A C atom (bonded to H, O and 2 C) of intact adsorbed AlMe2(OiPr) on bare (10-10) face of GaN (areal coverage of 1.01 per square nanometer) was studied in r2SCAN+rVV10 (remark: at best metastable, as a reacted form is lower), where its bond distance R(C–H) equals 1.10 Å, its bond distance R(C–O) equals 1.46 Å, its r(C-C) equals 1.51 Å and its height above the topmost non-hydrogen atom of the adsorbate-free surface equals 3.0 Å. Within r2SCAN meta-GGA, the nitrogen interstitial in tetragonal IrO2 (space group P42/mnm) (kick-out configuration with N on the O site, in equilibrium with 1 bar N2, provided no compound precipitates) (remark: not checked against measurements) is found to have a log10 of the nitrogen solubility (atoms per host atom) at 100 °C of -59.8, a log10 of the nitrogen solubility (atoms per host atom) at 400 °C of -35.2 and a log10 of the nitrogen solubility (atoms per host atom) at 800 °C of -23.8. Within rev-vdW-DF2, the reaction Si3H8* → SiH3SiHSiH3* + H* on Si-terminated tetragonal MoSi2(112) precovered with 5.6 I per nm² (1.24 nm² cell) (remark: this method missed its lab check on clean surfaces' barriers; the surface itself rearranges; the barrier may be far too high, as the path may not begin at the reactant's lowest pose; the layer rearranges into a higher form than its reference, and a lower one may exist; the search may have missed a lower arrangement of the layer) is found to have an activation energy from the adsorbed reactant of 1.24 eV. Mg at the Σ19 (116)[1-10] symmetric tilt grain boundary in bcc Mo (solute coverage of one atom per 0.61 nm²) was studied in DFT (PBEsol) (remark: only its sign in r2SCAN was checked against measurements), where its free-surface minus interface segregation energy per solute atom (Rice-Wang, negative = embrittling), with the solute at its as-cleaved surface site equals -0.67 eV. Within LAK ΔSCF on r2SCAN geometries, an O atom (neighbours Ga at 1.80 Å (which has 4 O), Ga at 1.81 Å (4 O); 3.35 Å from the defect) at an O vacancy (charge 0; the missing O was bonded to 3 Ga; nearest metals Ga at 1.5 Å, Ga at 1.7 Å, Ga at 2.4 Å, Ga at 3.1 Å and Ga at 3.4 Å) in amorphous ternary oxide containing gallium and zinc in a mole ratio of 5 to 1 (remark: not checked against measurements; a learned potential made the glass) is found to have a core-electron binding energy shift ΔCEBE of O 1s from the O mean in the defect-free film of -0.80 eV. A surface O atom (bonded to 3 Hf, and to Zn of the adsorbate; 1.4 Å below the adsorbate-free surface's top heavy atom) beside intact adsorbed ZnMe2 on hydroxylated monoclinic HfO2(-111) surface (2.3 terminal OH/nm², 2.3 bridging OH/nm²) (areal coverage of 0.76 per square nanometer) was studied in PBEsol ΔSCF on r2SCAN+rVV10 geometries (remark: its lab check passed, but had no case like this), where its E_B(O 1s) (adsorbate-free surface E_vac = 0, calibrated to one experimental line) equals 535.09 eV and its O 1s binding energy shift relative to the substrate peak equals -0.25 eV. Within rev-vdW-DF2, the band of the Si-O stretch of OH bonded to Si (mixed with the bend of OH bonded to Si; motion of the slab's own bonds; the 2nd highest in wavenumber of 3 such; one mode per cell) at the reacting site after the step O-H* + SiMe3Cl → O-SiMe3* + HCl on amorphous SiO2 surface model (OH coverage = 4.1 nm⁻²) (1.5 nm² per periodic cell) (remark: one small patch, and a learned potential made the glass; the product may have lower forms) is found to have a mean length of the bonds involved in the stretch of 1.607 Å. HF2⁻ attack on the Ge-Ge bond of Ge(OGeH3)(GeH3)2-GeH3 in aqueous solution (cluster model of native-oxide-covered germanium) (3 additional explicit water molecules, 1 M etchant, direct pathway without adduct formation) was studied in ωB97M-V/C-PCM//B3LYP-D4 (remark: this method missed its lab check; the change with temperature is unreliable; ωB97M-V's barriers for Ge and SiGe are far above those from measured etch rates), where its log₁₀(k_TST/s⁻¹) per bond (80 °C, [etchant] = 1 M) equals -9.1. Within DD-r2SCAN, substitutional fluorine on the carbon site adjacent to a vacant carbon site in 4H-SiC (C_k–C_k site pair, M(q = +1) = 0 μ_B, M(q = 0) = 1 μ_B, with the q = +1 state metastable) (remark: one vibration describes it poorly; such values missed their lab check) is found to have a Huang-Rhys parameter for charge state +1, from the relaxed geometry of charge state 0 of 21, an effective vibrational energy ħΩ of the charge +1 state along the +1/0 configuration coordinate of 30 meV, a Huang-Rhys parameter for charge state 0, from the relaxed geometry of charge state +1 of 15, an effective vibrational energy ħΩ of the charge 0 state along the +1/0 configuration coordinate of 40 meV and a PL FWHM (0 K, hole capture, initial charge 0) of 0.32 eV. Within optB88-vdW//rev-vdW-DF2, the reaction NiCp(NO)* → Ni(Cp)* + NO* on Al-terminated NiAl(100) (remark: the same calculation in rev-vdW-DF2 missed its lab check; it probably has a faster way to split; no saddle, as the path falls straight to the products; the top lies below the separated reactants or products) is found to have an E_max(proposed path) − E(gas-phase reactant) of -4.06 eV. The band of the Rh-O stretch of O bonded to C and Rh (one mode per cell) at the reacting site after the step CoCp(CO)2 → Co(C5H5)(CO)* + CO* on clean Rh(111) surface (1.0 nm² per periodic cell) was studied in r2SCAN+rVV10 (remark: such values missed their lab check in r2SCAN+rVV10; the product may have lower forms), where its wave number (harmonic) equals 303 cm^-1 and its harmonic frequency ω of the deuterated analog (D for H) equals 302 cm^-1. Within r2SCAN+rVV10, the reaction 1/2 I2(g) → I(surface) on rearranged form of bare C54-TiSi2(001), after adsorbing 0.6 I per nm² (1.57 nm² slab cell) (remark: not checked against measurements) is found to have an average ΔE of reaction over the coverage range from zero to the present coverage of -2.09 eV. Within r2SCAN meta-GGA, substitutional aluminum on the zirconium site adjacent to substitutional carbon on the oxygen site in m-ZrO2 (charge +1, at a 3-fold site of O, C1 symmetry, atom: the defect's Al, with 4 O and 1 C as neighbours) is found to have an Einstein frequency along the stiffest axis (all other atoms fixed) of 536 cm^-1, a middle principal Einstein frequency of the atom with the rest of the lattice held fixed of 435 cm^-1 and an Einstein-oscillator wavenumber ν̃_E for one atom vibrating along its axis of smallest force constant in an otherwise rigid lattice of 381 cm^-1. Within r2SCAN meta-GGA, an O atom (bonded to 1 Ga and 3 Zn; 2.66 Å from the defect) at an O vacancy holding one H (charge -1; as H on metal; the missing O was bonded to 1 Ga and 3 Zn; nearest metals Ga at 1.6 Å, Zn at 1.7 Å, Zn at 2.1 Å, Zn at 2.2 Å and Zn at 3.0 Å) in amorphous ternary oxide containing gallium and zinc in a mole ratio of 1 to 5 (remark: such values missed their lab check; a learned potential made the glass; it may ionize in a larger cell; metals trap two of the electrons, and in HSE06 such forms are almost never as stable as charge +1; the sign means little, as η is near 1) is found to have a ¹⁷O quadrupole coupling C_Q (eQV_zz/h) of 2.94 MHz and an asymmetry parameter η of the electric field gradient tensor of 0.92. Within RPBE//r2SCAN+rVV10, the etch step (*Si)2(*SiCl)SiCl + Br(g) → Si-Br-Si, with the radical bridging the two atoms whose bond has parted (Br• breaking the Si-Si dimer bond) on Si(100)-(2×1), with one Cl on each dimer atom (1.18 nm² cell) (remark: r2SCAN+rVV10 missed its lab check on barriers; a barrierless path may exist; its electronic state is in doubt; other bonds change too; semilocal DFT tends to lower or remove radicals' barriers; the path was followed in a higher electronic state; the saddle covers only part of the step) is found to have a reverse activation barrier relative to an intermediate of 0.50 eV. Within optB88-vdW//rev-vdW-DF2, Rh(CO)2* → Rh(CO)* + CO* on the Al/Rh-terminated RhAl(110) surface with 11.9 preadsorbed Al atoms/nm² (slab cell with a surface area of 1.01 nm²) (remark: the same calculation in rev-vdW-DF2 missed its lab check on clean surfaces' barriers; the surface itself rearranges; the barrier may be too high, as the path starts above the reactants' lowest state) is found to have a reverse activation energy relative to the separately adsorbed products of 1.06 eV. One impact of a neutral 25 eV H atom on clean W(110) surface (normally incident, aimed 0.87 Å from a top-layer W atom and 0.84 Å from one 2.1 Å deep, substrate temperature 0 K, depths relative to the highest substrate atom, negative above it) was studied in r2SCAN molecular dynamics (remark: one trajectory, not a mean; leaves out the loss to the electrons, which may be larger), where its rise in potential energy 55.2 fs into the simulation equals 0.32 eV. Within ωB97M-V/SMD//B3LYP-D4, the fourth transition state in the aqueous cleavage of the Si-O bond of SiF3-OAl(OH)3⁻ (a cluster model of a silicate of Al) by F⁻ (3 further explicit waters, etchant at 1 mol/L, associative path; at this point: Si-O breaks) (remark: continuum solvation is poor at so high a charge) is found to have a Si(central)–O(leaving) Wiberg index of 0.09, a charge of the central Si in Knizia's intrinsic atomic orbital scheme of 2.02 e and a net atomic charge of the leaving O from IAO population analysis of -0.96 e. Within r2SCAN+rVV10, a surface Co atom (bonded to 7 Si, and to I of the adsorbate; 0.5 Å below the adsorbate-free surface's top heavy atom; one of 3 alike) beside reacted SiI4 (split into I2Si (on Co and Si) and 2 × I (on Co and Si)) on bare CoSi2(111), ending in a Si-Co-Si trilayer (coverage 0.91 per nm²) (remark: other products may be lower) is found to have a shortest Co–Si bond length of 2.25 Å, a distance from Co to its farthest bonded Si neighbor of 2.38 Å and a length of the Co-I bond to the adsorbed species of 2.67 Å. Within r2SCAN on HSE06 geometries, Y on Al's site next to interstitial O in alpha-Al2O3 (space group R-3c) (charge -1, spin 1/2, about C1 symmetry, nucleus: Al with 6 O at 1.84 to 2.04 Å, 1.9 Å from the atom with the most spin) (remark: this charge is never the stable one) is found to have an aluminum-27 nuclear quadrupole coupling eQV_zz/h of 5.00 MHz and a Voronoi atomic spin population ρ of -0.005 electrons. a single Cr adatom at a close-packed step of Ag(100) was studied in DFT (PBEsol) (remark: the same calculation in r2SCAN+rVV10 missed its lab check on barriers), where its migration barrier on the upper terrace, by hopping equals 0.528 eV, its hopping activation energy along the base of the step equals 0.345 eV, its E_a for step descent by hopping (initial state at the upper step edge) equals 0.778 eV, its ES barrier for descent by hopping, E_saddle(step) − E_saddle(terrace) equals 0.302 eV, its descent saddle-point energy for the exchange mechanism, relative to the upper-edge adsorption site equals 0.450 eV and its Ehrlich–Schwoebel barrier for exchange (step-descent saddle energy minus terrace saddle energy) equals -0.026 eV. Within r2SCAN meta-GGA, an In atom (bonded to 5 O; to 6 O without the defect; 2.30 Å from the defect) at an O vacancy (charge +2; the missing O was bonded to 1 In and 2 Ga; nearest metals Ga at 2.2 Å, In at 2.3 Å, Ga at 2.7 Å, Ga at 2.9 Å and Ga at 3.3 Å) in amorphous ternary oxide containing indium and gallium in a mole ratio of 1 to 5 (remark: not checked against measurements; a learned potential made the glass; without the cell's charged background, about 0.2 eV higher per unit of positive charge; with the core hole its sign may differ) is found to have an initial-state chemical shift of the In 1s binding energy from its mean in the defect-free film of 0.46 eV and an initial-state chemical shift of the In 1s XPS binding energy from the same atom's defect-free value of 0.64 eV. the Si–N bond-breaking reaction between OH⁻ and a cluster mimicking silicon nitride (Si(OH)3-NHSi(NH2)3) under aqueous conditions (1 M etchant, 3 more waters treated explicitly, associative channel) was studied in ωB97M-V/SMD//B3LYP-D4 (remark: this method missed its lab check), where its ΔG(separated reactants → reactant complex) at 25 °C equals 2.9 kJ/mol, its Gibbs free energy of the first transition state (Si-O bond formation) relative to the separated reactants at 25 °C equals 40.8 kJ/mol, its G(first intermediate, adduct) − G(separated reactants) at 25 °C equals 22.6 kJ/mol, its relative free energy of the second transition structure (H transfer) at 25 °C, with the sum of the isolated reactants set to zero equals 54.9 kJ/mol, its Gibbs free energy of the second intermediate (adduct) relative to the separated reactants at 25 °C equals 32.2 kJ/mol and its Gibbs free energy of TS3 (Si-N bond cleavage and H transfer) relative to the separated reactants at 25 °C equals 34.2 kJ/mol. Within transition-state theory on HSE06-D3(BJ)//r2SCAN+rVV10, the reaction C3H8(g) → CH(CH3)2* + H* (dissociative adsorption; CH(CH3)2 goes to the Al atom and H to the N atom) at two top atoms that face each other across a trough (bare Al and bare N) on pristine AlN(10-10) (A_cell = 1.23 nm²) (remark: r2SCAN+rVV10 missed its lab check on barriers) is found to have a log10 reaction rate (s⁻¹ per free site, from the gas, 1 Torr, 1100 °C) of 2.6, a log10 reaction rate (s⁻¹ per free site, from the gas, 1 Torr, 1350 °C) of 2.7, a log10 reaction rate (s⁻¹ per free site, from the gas, 1 Torr, 1600 °C) of 2.7, a common logarithm of the rate coefficient in s⁻¹ for reaction from the adsorbed state at T = 1100 °C of 10.3, a common logarithm of the rate coefficient in s⁻¹ for reaction from the adsorbed state at T = 1350 °C of 10.6 and a common logarithm of the rate coefficient in s⁻¹ for reaction from the adsorbed state at T = 1600 °C of 10.8. Within r2SCAN meta-GGA, an O atom (bonded to 2 In and 1 Ga; to 2 In and 2 Ga without the defect; 3.67 Å from the defect) at interstitial H (charge +1; as a hydroxyl; nearest metals Ga at 2.3 Å, Zn at 2.5 Å, Ga at 2.7 Å, In at 2.7 Å and Ga at 3.0 Å) in a-InGaZnO (In:Ga:Zn = 3:2:1) (remark: such values missed their lab check; a learned potential made the glass) is found to have a ¹⁷O quadrupole coupling C_Q (eQV_zz/h) of 4.32 MHz and an asymmetry parameter η of the electric field gradient tensor of 0.54. Within DFT (PBEsol), diffusion of the pair of substitutional Si and a vacancy on Al sites along the Σ5 (310)[001] symmetric tilt grain boundary in θ-CuAl2 (remark: not checked against measurements) is found to have a defect formation energy at the boundary minus that of the same defect in bulk CuAl2 of -1.07 eV. the transition state of the gas-phase protolysis Si(CH3)3(N(CH3)2) + CH3CH2OH → Si(CH3)3(OCH2CH3) + HN(CH3)2 (on the singlet potential energy surface) was studied in ωB97X-D3(BJ), where its forming H–N bond length equals 1.13 Å and its Mayer bond order of the forming H-N bond equals 0.65. Within r2SCAN meta-GGA, interstitial O near the interface of orthorhombic Hf0.5Zr0.5O2(100) on amorphous SiO2 (1.6 Å into the orthorhombic Hf0.5Zr0.5O2 from interface 2, bonded to 2 Hf + 1 O + 1 Zr at charge +2, bonded to 1 Hf + 2 Zr at charge -2, Fermi level at the VBM of orthorhombic Hf0.5Zr0.5O2, against O2 molecules) (remark: one site in one model; includes a wider rearrangement of the stack; the defect moves or rebonds away from this site; not checked against measurements) is found to have a formation energy of the -1 charge state of 2.64 eV and a formation energy of the -2 charge state of 3.48 eV. Within DD-r2SCAN, Be on Ga's site next to Hf on Ga's site in beta-Ga2O3 (space group C2/m) (in its lowest form at each charge) (remark: not checked against measurements) is found to have a relaxation volume in charge state 0 of -0.6 Å^3, a formation energy sensitivity to equibiaxial tensile strain in the (001) plane for the defect with charge 0, ∂E_form/∂ε of -4 meV/% and a formation energy change per unit tensile strain under [100] uniaxial stress, defect charge 0 of -7 meV/%. Within r2SCAN meta-GGA, a P vacancy near the interface of HfO2 on In-terminated InP(001) (2.0 Å into the InP from interface 2, the lower cation-terminated (001) face of InP against HfO2, at a site bonded to 4 In, Fermi level at the VBM of InP, against black P) (remark: one site in one model; the defect moves or rebonds away from this site; not converged with the cell's size; not checked against measurements) is found to have a formation energy of the -3 charge state of 6.39 eV. P-for-Si substitution at the (111) twin boundary of MnP-structure NiSi (solute coverage of 0.88 nm⁻²) was studied in r2SCAN meta-GGA, where its minimum P-Ni distance equals 2.20 Å, its minimum P-Si distance equals 2.20 Å and its solute-induced expansion normal to the boundary (relative to the clean boundary) equals -0.01 Å. the surface step RuHCl(CO)3* + H* → RuCl(CO)3* + H2* on the Al/Ru-terminated (110) face of RuAl was studied in r2SCAN+rVV10//rev-vdW-DF2 (remark: the same calculation in rev-vdW-DF2 missed its lab check; only an estimate, as no saddle converged; the slab's lower magnetic state isn't used), where its E_a relative to separately adsorbed reactants equals 1.61 eV.